First-principles data

Formula & Symmetry & Case & Functional & Remark & Result \\
\hline
Sc2TeS & R3m & (11-20) surface, 5.6 Å film & v2-sregTM & - & workfunction 3.62 eV \\
LaAuAs & P63/mmc & - & r2SCAN+D3(BJ)+SOC & - & electronic DOS in a window of about ±0.4 eV centered on the Fermi energy 0.610 states/eV per atom \\
In₄Ga₃BP₈ & P2 & - & HSE06 & - & computed widest gap in the density of states around EF 1.582 eV; computed energy gap between occupied and unoccupied states 1.582 eV \\
Hf₅In₃ & Cmmm & Va_Hf× center (site 1 of 3), 32-atom supercell, In-rich conditions & PET-OMat-S (machine-learned potential) & - & defect formation energy 1.57 eV \\
ScRhCuAl & F4̄3m & Pd_Rh center, 1/8 substitution & PBEsol & - & electronic DOS in a window of about ±0.4 eV centered on the Fermi energy 0.534 states/eV per atom \\
YNi₂Zn & Pmma & (0 0 1)-oriented surface, film 6.5 angstroms in thickness & HSE06 & - & electronic DOS in a window of about ±0.2 eV centered on the Fermi energy 0.377 states/eV per atom \\
CaLa₂HfO₆ & R3 & Bi_Hf center, 1/4 substitution & PBEsol & doubtful: two programs disagree under PBEsol & energy of substitution 8.11 eV \\
Y₂Pd₃RhGe₄ & C222 & - & r2SCAN+SOC & - & electronic DOS in a window of about ±0.4 eV centered on the Fermi energy 0.477 states/eV per atom \\
CsHgFCl₂ & P2₁/m & S_F center, 1/6 substitution & HSE06 & - & computed widest gap in the density of states around EF 2.305 eV; computed energy gap between occupied and unoccupied states 2.305 eV; net spin magnetization integrated over the cell 1 μB; largest local spin magnetic moment μ_spin 0.543 μB \\
Pt7Cu & Fm-3m & Mg substituting for Cu, 1 in 4 & LDA+SOC & - & electronic DOS in a window of about ±0.4 eV centered on the Fermi energy 1.018 states/eV per atom \\
La₄In₃ & R3̄ & - & PBEsol & - & average volume per atom 29.7 Å3/atom \\
Bi2OS2 & P4/nmm & P substituting for S (1-fold site), 25% P & HSE06+SOC & doubtful: the moment doesn't fit the electron count, so bands are partly filled on this k-mesh & computed energy gap between occupied and unoccupied states 0.000 eV; net spin magnetization integrated over the cell 0.860 μB; largest local spin magnetic moment μ_spin 0.337 μB; largest orbital moment magnitude on any atom 0.046 μB \\